Within PET-OMat-S (machine-learned potential), Sr3Ca5As4 (space group C2) is found to have a volume of 30 Å³ per atom. HgCd3O4 (space group Pmmm) was studied in DFT (r2SCAN), where its volume equals 13 Å³ per atom.